- gaseous GaMe3(NHMe2), name: (dimethylamine)trimethylgallium: binary-encounter-Bethe (BEB) theory on Hartree-Fock orbitals with an ωB97M-V threshold (remark: not checked against measurements) total electron-impact ionization cross section at 70 eV 20.4 Å², total electron-impact ionization cross section at 100 eV 19.9 Å², total electron-impact ionization cross section at 200 eV 15.9 Å², total electron-impact ionization cross section at 500 eV 9.46 Å², total electron-impact ionization cross section at 1000 eV 5.81 Å²
- gaseous BCl2(NMe2), name: dichloro(dimethylamino)borane: binary-encounter-Bethe (BEB) theory on Hartree-Fock orbitals with an ωB97M-V threshold (remark: not checked against measurements) total electron-impact ionization cross section at 70 eV 14.9 Å², total electron-impact ionization cross section at 100 eV 14.6 Å², total electron-impact ionization cross section at 200 eV 11.5 Å², total electron-impact ionization cross section at 500 eV 6.72 Å², total electron-impact ionization cross section at 1000 eV 4.06 Å²
- gaseous SiCl2(SH), name: dichloro(sulfanyl)silicon: binary-encounter-Bethe (BEB) theory on Hartree-Fock orbitals with an ωB97M-V threshold (remark: not checked against measurements) total electron-impact ionization cross section at 70 eV 12.7 Å², total electron-impact ionization cross section at 100 eV 12.0 Å², total electron-impact ionization cross section at 200 eV 9.14 Å², total electron-impact ionization cross section at 500 eV 5.17 Å², total electron-impact ionization cross section at 1000 eV 3.08 Å²
- gaseous VO(OMe), name: methoxooxovanadium: binary-encounter-Bethe (BEB) theory on Hartree-Fock orbitals with an ωB97M-V threshold (remark: not checked against measurements; its ionization threshold is unsure; Hartree-Fock's electronic state may differ from DFT's) total electron-impact ionization cross section at 70 eV 9.43 Å², total electron-impact ionization cross section at 100 eV 9.52 Å², total electron-impact ionization cross section at 200 eV 8.05 Å², total electron-impact ionization cross section at 500 eV 5.00 Å², total electron-impact ionization cross section at 1000 eV 3.11 Å²
- gaseous CHFBr, name: bromofluoromethyl radical: binary-encounter-Bethe (BEB) theory on Hartree-Fock orbitals with an ωB97M-V threshold (remark: not checked against measurements) total electron-impact ionization cross section at 70 eV 6.68 Å², total electron-impact ionization cross section at 100 eV 6.59 Å², total electron-impact ionization cross section at 200 eV 5.34 Å², total electron-impact ionization cross section at 500 eV 3.20 Å², total electron-impact ionization cross section at 1000 eV 1.96 Å²
- gaseous Si(nPr)(OMe)3, name: trimethoxy(propyl)silane: binary-encounter-Bethe (BEB) theory on Hartree-Fock orbitals with an ωB97M-V threshold (remark: not checked against measurements) total electron-impact ionization cross section at 70 eV 22.7 Å², total electron-impact ionization cross section at 100 eV 22.6 Å², total electron-impact ionization cross section at 200 eV 18.5 Å², total electron-impact ionization cross section at 500 eV 11.1 Å², total electron-impact ionization cross section at 1000 eV 6.75 Å²
- gaseous Ga(OMe), name: methoxogallium: binary-encounter-Bethe (BEB) theory on Hartree-Fock orbitals with an ωB97M-V threshold (remark: not checked against measurements) total electron-impact ionization cross section at 70 eV 7.49 Å², total electron-impact ionization cross section at 100 eV 7.41 Å², total electron-impact ionization cross section at 200 eV 6.14 Å², total electron-impact ionization cross section at 500 eV 3.85 Å², total electron-impact ionization cross section at 1000 eV 2.44 Å²
- gaseous TiCp(NH2)3, name: triamido(cyclopentadienyl)titanium: binary-encounter-Bethe (BEB) theory on Hartree-Fock orbitals with an ωB97M-V threshold (remark: not checked against measurements; Hartree-Fock's electronic state may differ from DFT's) total electron-impact ionization cross section at 70 eV 22.0 Å², total electron-impact ionization cross section at 100 eV 21.5 Å², total electron-impact ionization cross section at 200 eV 17.3 Å², total electron-impact ionization cross section at 500 eV 10.3 Å², total electron-impact ionization cross section at 1000 eV 6.25 Å²
- gaseous VO(OiPr), name: isopropoxooxovanadium: binary-encounter-Bethe (BEB) theory on Hartree-Fock orbitals with an ωB97M-V threshold (remark: not checked against measurements; its ionization threshold is unsure; Hartree-Fock's electronic state may differ from DFT's) total electron-impact ionization cross section at 70 eV 14.3 Å², total electron-impact ionization cross section at 100 eV 14.3 Å², total electron-impact ionization cross section at 200 eV 11.9 Å², total electron-impact ionization cross section at 500 eV 7.26 Å², total electron-impact ionization cross section at 1000 eV 4.48 Å²
- gaseous C6F5, name: pentafluorophenyl radical: binary-encounter-Bethe (BEB) theory on Hartree-Fock orbitals with an ωB97M-V threshold (remark: not checked against measurements; its ionization threshold is unsure) total electron-impact ionization cross section at 70 eV 12.1 Å², total electron-impact ionization cross section at 100 eV 12.9 Å², total electron-impact ionization cross section at 200 eV 11.6 Å², total electron-impact ionization cross section at 500 eV 7.54 Å², total electron-impact ionization cross section at 1000 eV 4.78 Å²
- gaseous W(iPr)Cl5, name: pentachloro(isopropyl)tungsten: binary-encounter-Bethe (BEB) theory on Hartree-Fock orbitals with an ωB97M-V threshold (remark: not checked against measurements; Hartree-Fock's electronic state may differ from DFT's) total electron-impact ionization cross section at 70 eV 26.5 Å², total electron-impact ionization cross section at 100 eV 25.8 Å², total electron-impact ionization cross section at 200 eV 20.3 Å², total electron-impact ionization cross section at 500 eV 11.8 Å², total electron-impact ionization cross section at 1000 eV 7.13 Å²
- gaseous AsMe2Ph, name: dimethyl(phenyl)arsine: binary-encounter-Bethe (BEB) theory on Hartree-Fock orbitals with an ωB97M-V threshold (remark: not checked against measurements) total electron-impact ionization cross section at 70 eV 22.9 Å², total electron-impact ionization cross section at 100 eV 21.9 Å², total electron-impact ionization cross section at 200 eV 17.0 Å², total electron-impact ionization cross section at 500 eV 9.81 Å², total electron-impact ionization cross section at 1000 eV 5.91 Å²
- gaseous GaMe2(vinyl), name: dimethyl(vinyl)gallium: binary-encounter-Bethe (BEB) theory on Hartree-Fock orbitals with an ωB97M-V threshold (remark: not checked against measurements) total electron-impact ionization cross section at 70 eV 13.9 Å², total electron-impact ionization cross section at 100 eV 13.5 Å², total electron-impact ionization cross section at 200 eV 10.8 Å², total electron-impact ionization cross section at 500 eV 6.45 Å², total electron-impact ionization cross section at 1000 eV 3.99 Å²
- gaseous AlMe3(CO), name: carbonyltrimethylaluminium: binary-encounter-Bethe (BEB) theory on Hartree-Fock orbitals with an ωB97M-V threshold (remark: not checked against measurements) total electron-impact ionization cross section at 70 eV 15.0 Å², total electron-impact ionization cross section at 100 eV 14.5 Å², total electron-impact ionization cross section at 200 eV 11.4 Å², total electron-impact ionization cross section at 500 eV 6.60 Å², total electron-impact ionization cross section at 1000 eV 3.99 Å²
- gaseous toluene: binary-encounter-Bethe (BEB) theory on Hartree-Fock orbitals with an ωB97M-V threshold (remark: not checked against measurements) total electron-impact ionization cross section at 70 eV 15.4 Å², total electron-impact ionization cross section at 100 eV 15.0 Å², total electron-impact ionization cross section at 200 eV 11.8 Å², total electron-impact ionization cross section at 500 eV 6.93 Å², total electron-impact ionization cross section at 1000 eV 4.19 Å²
- gaseous Pt(CO)2(PF3), name: dicarbonyl(trifluorophosphine)platinum: binary-encounter-Bethe (BEB) theory on Hartree-Fock orbitals with an ωB97M-V threshold (remark: not checked against measurements; Hartree-Fock's electronic state may differ from DFT's) total electron-impact ionization cross section at 70 eV 14.7 Å², total electron-impact ionization cross section at 100 eV 15.3 Å², total electron-impact ionization cross section at 200 eV 13.4 Å², total electron-impact ionization cross section at 500 eV 8.54 Å², total electron-impact ionization cross section at 1000 eV 5.36 Å²
- gaseous SeCl3, name: selenium trichloride: binary-encounter-Bethe (BEB) theory on Hartree-Fock orbitals with an ωB97M-V threshold (remark: not checked against measurements) total electron-impact ionization cross section at 70 eV 12.8 Å², total electron-impact ionization cross section at 100 eV 12.2 Å², total electron-impact ionization cross section at 200 eV 9.40 Å², total electron-impact ionization cross section at 500 eV 5.36 Å², total electron-impact ionization cross section at 1000 eV 3.20 Å²
- gaseous CuCl(PH3), name: chloro(phosphine)copper: binary-encounter-Bethe (BEB) theory on Hartree-Fock orbitals with an ωB97M-V threshold (remark: not checked against measurements; Hartree-Fock's electronic state may differ from DFT's) total electron-impact ionization cross section at 70 eV 10.4 Å², total electron-impact ionization cross section at 100 eV 10.3 Å², total electron-impact ionization cross section at 200 eV 8.65 Å², total electron-impact ionization cross section at 500 eV 5.47 Å², total electron-impact ionization cross section at 1000 eV 3.45 Å²
- gaseous IO, name: iodine monoxide: binary-encounter-Bethe (BEB) theory on Hartree-Fock orbitals with an ωB97M-V threshold (remark: not checked against measurements) total electron-impact ionization cross section at 70 eV 5.92 Å², total electron-impact ionization cross section at 100 eV 5.67 Å², total electron-impact ionization cross section at 200 eV 4.41 Å², total electron-impact ionization cross section at 500 eV 2.56 Å², total electron-impact ionization cross section at 1000 eV 1.55 Å²
- gaseous GeMe(NMe2), name: (dimethylamido)(methyl)germanium: binary-encounter-Bethe (BEB) theory on Hartree-Fock orbitals with an ωB97M-V threshold (remark: not checked against measurements) total electron-impact ionization cross section at 70 eV 14.4 Å², total electron-impact ionization cross section at 100 eV 13.8 Å², total electron-impact ionization cross section at 200 eV 10.7 Å², total electron-impact ionization cross section at 500 eV 6.19 Å², total electron-impact ionization cross section at 1000 eV 3.72 Å²
- gaseous OsI4, name: osmium tetraiodide: binary-encounter-Bethe (BEB) theory on Hartree-Fock orbitals with an ωB97M-V threshold (remark: not checked against measurements; Hartree-Fock's electronic state may differ from DFT's) total electron-impact ionization cross section at 70 eV 24.9 Å², total electron-impact ionization cross section at 100 eV 23.0 Å², total electron-impact ionization cross section at 200 eV 17.0 Å², total electron-impact ionization cross section at 500 eV 9.48 Å², total electron-impact ionization cross section at 1000 eV 5.62 Å²
- gaseous C2HCl3, name: trichloroethylene: binary-encounter-Bethe (BEB) theory on Hartree-Fock orbitals with an ωB97M-V threshold (remark: not checked against measurements) total electron-impact ionization cross section at 70 eV 12.6 Å², total electron-impact ionization cross section at 100 eV 12.3 Å², total electron-impact ionization cross section at 200 eV 9.64 Å², total electron-impact ionization cross section at 500 eV 5.59 Å², total electron-impact ionization cross section at 1000 eV 3.37 Å²
- gaseous MoCl(CO)2, name: dicarbonylchloromolybdenum: binary-encounter-Bethe (BEB) theory on Hartree-Fock orbitals with an ωB97M-V threshold (remark: not checked against measurements; Hartree-Fock's electronic state may differ from DFT's; a ground state's spin is unsure) total electron-impact ionization cross section at 70 eV 12.6 Å², total electron-impact ionization cross section at 100 eV 12.6 Å², total electron-impact ionization cross section at 200 eV 10.3 Å², total electron-impact ionization cross section at 500 eV 6.26 Å², total electron-impact ionization cross section at 1000 eV 3.85 Å²
- gaseous WS2, name: tungsten disulfide: binary-encounter-Bethe (BEB) theory on Hartree-Fock orbitals with an ωB97M-V threshold (remark: not checked against measurements; Hartree-Fock's electronic state may differ from DFT's; a ground state's spin is unsure) total electron-impact ionization cross section at 70 eV 12.3 Å², total electron-impact ionization cross section at 100 eV 11.5 Å², total electron-impact ionization cross section at 200 eV 8.66 Å², total electron-impact ionization cross section at 500 eV 4.90 Å², total electron-impact ionization cross section at 1000 eV 2.93 Å²
- gaseous RhH, name: rhodium monohydride: binary-encounter-Bethe (BEB) theory on Hartree-Fock orbitals with an ωB97M-V threshold (remark: not checked against measurements; Hartree-Fock's electronic state may differ from DFT's) total electron-impact ionization cross section at 70 eV 6.45 Å², total electron-impact ionization cross section at 100 eV 6.26 Å², total electron-impact ionization cross section at 200 eV 5.08 Å², total electron-impact ionization cross section at 500 eV 3.07 Å², total electron-impact ionization cross section at 1000 eV 1.89 Å²
- gaseous ZrI4, name: zirconium tetraiodide: binary-encounter-Bethe (BEB) theory on Hartree-Fock orbitals with an ωB97M-V threshold (remark: not checked against measurements; Hartree-Fock's electronic state may differ from DFT's) total electron-impact ionization cross section at 70 eV 23.8 Å², total electron-impact ionization cross section at 100 eV 21.8 Å², total electron-impact ionization cross section at 200 eV 15.9 Å², total electron-impact ionization cross section at 500 eV 8.74 Å², total electron-impact ionization cross section at 1000 eV 5.16 Å²
- gaseous InMe2(dmp), name: (3-dimethylaminopropyl)dimethylindium (DADI): binary-encounter-Bethe (BEB) theory on Hartree-Fock orbitals with an ωB97M-V threshold (remark: not checked against measurements) total electron-impact ionization cross section at 70 eV 25.3 Å², total electron-impact ionization cross section at 100 eV 24.8 Å², total electron-impact ionization cross section at 200 eV 19.9 Å², total electron-impact ionization cross section at 500 eV 11.8 Å², total electron-impact ionization cross section at 1000 eV 7.20 Å²
- gaseous InBr3(py), name: tribromo(pyridine)indium: binary-encounter-Bethe (BEB) theory on Hartree-Fock orbitals with an ωB97M-V threshold (remark: not checked against measurements) total electron-impact ionization cross section at 70 eV 26.6 Å², total electron-impact ionization cross section at 100 eV 25.6 Å², total electron-impact ionization cross section at 200 eV 20.0 Å², total electron-impact ionization cross section at 500 eV 11.7 Å², total electron-impact ionization cross section at 1000 eV 7.12 Å²
- gaseous GeH2Cl, name: chlorogermyl radical: binary-encounter-Bethe (BEB) theory on Hartree-Fock orbitals with an ωB97M-V threshold (remark: not checked against measurements) total electron-impact ionization cross section at 70 eV 7.47 Å², total electron-impact ionization cross section at 100 eV 6.98 Å², total electron-impact ionization cross section at 200 eV 5.21 Å², total electron-impact ionization cross section at 500 eV 2.91 Å², total electron-impact ionization cross section at 1000 eV 1.72 Å²
- gaseous B(allyl)Me2, name: (allyl)dimethylborane: binary-encounter-Bethe (BEB) theory on Hartree-Fock orbitals with an ωB97M-V threshold (remark: not checked against measurements) total electron-impact ionization cross section at 70 eV 15.1 Å², total electron-impact ionization cross section at 100 eV 14.6 Å², total electron-impact ionization cross section at 200 eV 11.5 Å², total electron-impact ionization cross section at 500 eV 6.69 Å², total electron-impact ionization cross section at 1000 eV 4.04 Å²
- gaseous GaOI, name: iodooxogallium: binary-encounter-Bethe (BEB) theory on Hartree-Fock orbitals with an ωB97M-V threshold (remark: not checked against measurements) total electron-impact ionization cross section at 70 eV 9.14 Å², total electron-impact ionization cross section at 100 eV 8.83 Å², total electron-impact ionization cross section at 200 eV 7.07 Å², total electron-impact ionization cross section at 500 eV 4.31 Å², total electron-impact ionization cross section at 1000 eV 2.69 Å²
- gaseous TiCl4(SMe2), name: tetrachloro(dimethyl sulfide)titanium: binary-encounter-Bethe (BEB) theory on Hartree-Fock orbitals with an ωB97M-V threshold (remark: not checked against measurements; Hartree-Fock's electronic state may differ from DFT's) total electron-impact ionization cross section at 70 eV 23.7 Å², total electron-impact ionization cross section at 100 eV 23.0 Å², total electron-impact ionization cross section at 200 eV 18.0 Å², total electron-impact ionization cross section at 500 eV 10.4 Å², total electron-impact ionization cross section at 1000 eV 6.30 Å²